{"compound": "Y₂S₂Se", "space_group": "Immm", "method": "r2SCAN+D3(BJ)-ATM", "theoretical widest band gap in the vicinity of the Fermi level [eV]": 2.258, "theoretical gap between the highest occupied and lowest unoccupied levels [eV]": 2.258}